Computed values

According to r²SCAN, averaged at 300 K, ThOS in No. 129 has a mean hole mass of 0.85 mₑ.
At the r²SCAN+rVV10 level, ZrIBr in No. 62 shows a mean electron effective mass of 1.14 electron masses.